Computed values

- orthorhombic BeZn₃TeS₃ [Ima2]: r2SCAN CBM effective mass 0.24 m0